Computed values

DFT-PBEsol predicts that BaO6SbScSr in No. 216 (remark: doubtful: the cell and its end members may not have kept one structure) has a formation energy referenced to the Fm-3m phases of Ba2ScSbO6 and Sr2ScSbO6 of 3.988 meV/atom.